{"formula": "an isolated pair of neutral Cd and I atoms", "case": "lowest electronic state found, relative to the separate atoms", "xc": "scalar-relativistic PBE0", "remark": "not checked against measurements", "potential energy of interaction with the atoms 0.35 Å apart [eV]": 9349.6, "potential energy of interaction with the atoms 0.4 Å apart [eV]": 6513.9, "potential energy of interaction with the atoms 0.45 Å apart [eV]": 4730.8, "potential energy of interaction with the atoms 0.5 Å apart [eV]": 3513.8, "potential energy of interaction with the atoms 0.6 Å apart [eV]": 1993.0, "potential energy of interaction with the atoms 0.7 Å apart [eV]": 1162.7}